1. Y7AlSi8O28 (C2, #5): PBE0 heat of formation -3.32 eV per atom
2. CdTi2O5 (Cmcm, #63): DFT (r2SCAN) heat of formation -2.79 eV per atom
3. Mg7PtV16O48 (P-1, #2): DFT (r2SCAN) heat of formation -2.58 eV per atom
4. V3Si (P4_2/n, #86): DFT (PBEsol) heat of formation -0.38 eV per atom [experiment: V3Si (Pm-3n): formation enthalpy -36 kcal/mol, or -0.39 eV/atom (298 K)]
5. TaWC (P4/nmm): DFT (r2SCAN) heat of formation -0.46 eV per atom
6. LiGa2ZrTa3O13 (P2_1, #4): hybrid DFT (HSE06) heat of formation -2.70 eV per atom
7. CuGePSe (Pca2_1, #29): DFT (r2SCAN) heat of formation -0.22 eV per atom
8. Na2ZrSnTe4 (P2/c): r²SCAN+rVV10 heat of formation -0.92 eV per atom